Calculated properties

finite-field PBEsol predicts that those unreacted O-H bonds that were held in place (2 per cell) around the step O-H* + O-SiMe2(NMe2)* → (O)2SiMe2* + HNMe2 (earlier: SiMe2(NMe2)2 binds at O-H and loses NMe2 as HNMe2) on amorphous SiO2 with 4.1 OH per nm² (1.5 nm² cell) (remark: not checked against measurements; one small patch, and a learned potential made the glass; the product may have lower forms; each bond is taken as a local mode) has a total IR absorption intensity of these bonds' stretches in the step's product state (E-field along the surface normal) of 35 km/mol.